Calculated properties

At the RPBE//rev-vdW-DF2 level, Si$_{2}$H$_{6}$(ads) → 2 SiH$_{3}$(ads) on Mo(110) with 10.7 preadsorbed F atoms per nm² (periodic surface cell of 1.12 square nanometres) (remark: the layer rearranges into a higher form than its reference, and a lower one may exist; an adsorbed state may be short-lived; the layer has a lower arrangement that the search missed; only an estimate, as no saddle converged; further bonds break past the saddle) shows a reverse E$_{a}$ relative to isolated adsorbed products of 3.72 eV.
According to RPBE//rev-vdW-DF2, SiH(a) → H(a) + Si(a) on the Ru(0001) surface predosed with fluorine to a coverage of 11.8 atoms/nm² (periodic surface cell of 1.02 square nanometres) (remark: only an estimate, as no saddle converged) has a reverse E$_{a}$ relative to isolated adsorbed products of 0.43 eV and a transition-state energy relative to that on the clean surface, both referenced to the gas phase of 2.12 eV.